Task: estimate the HSE06 on r2SCAN geometries result for an In atom (bonded to 5 O at 2.09 to 2.15 Å) in amorphous InGaZnO<sub>4</sub> with a low mass density of 5.53 g cm⁻³ (pristine structure from quench run 3) (remark: such values missed their lab check, which had only other elements; a learned potential made the glass).
Answer: ¹¹⁵In C_Q 367 MHz